Computed values

Sc6RuTe2 [P31m], point defect I_{Te}, sublattice concentration 1/6
functional: GGA-PBEsol
energy of substitution: 0.99 eV